Simulation summary

According to PBE, tetragonal Ag4TiS4 (I-42m) (remark: doubtful) has an electron band mass of 1.39 m₀.